First-principles data

At the r²SCAN level, a 2D sheet of ordered GeS1.5Se0.5 (remark: doubtful) shows an E_vac − E_CBM of 5.64 eV.
According to r²SCAN, La3LuO6 (Pm) has a volume of 15.6 Å³ per atom.
According to AM05, CaY2CrO6 (R-3) (-3% biaxial strain in the (0001) plane, other dimensions held) has a net magnetic moment μ of 0.20 μB per atom.
According to GGA-PBE, Mo2CoNiP2 (P-62m) (+4.5% shear strain between [0001] and [1-100]) has a theoretical Eg of 0.00 eV.
According to PBE+D3(BJ), ReSeTe (P63mc) (on the lattice of WSeTe) has an average distance from each atom to its closest neighbor of 2.585 Å and a mean Re-site bond distance (CN = 6) of 2.623 Å.
At the PBE0 level, Bi3SbTe6 (R3m) shows a theoretical Eg of 0.84 eV.
At the GGA-PBE level, PtNi3Si4 (Pm) (-1.5% [010] uniaxial strain) shows a unit-cell edge length a of 5.305 Å, a cell parameter along the b axis of 3.385 Å, a unit-cell parameter c of 5.795 Å, a ρ of 7.716 g cm⁻³, an average distance from each atom to its closest neighbor of 2.322 Å and a distance from platinum to the closest atom in its first coordination shell of 2.387 Å.
According to r²SCAN, Fe4Mn3SnO12 (C2/m) has a net magnetic moment μ of 0.16 μB per atom.
At the GGA-PBEsol level, ZrSi7C8 (Pm) shows a formation energy from the elements of -0.14 eV/atom.
According to r²SCAN, CSi3O8 (Cmmm) has a hole effective mass mh* harmonically averaged over directions of 1.371 mₑ.
At the r2SCAN+rVV10 level, Sn4S4Se3Te (Pm) (remark: doubtful: the gap is so narrow that the bands may be crossed or inverted) shows a theoretical Eg of 0.09 eV.
According to optB88-vdW, TaNbW2S4Se4 (P-6m2) (biaxial ε∥ = -0.8%, (0001) plane) has a density of electronic states g(E) within roughly 0.4 eV on either side of the Fermi level of 0.404 states/eV per atom.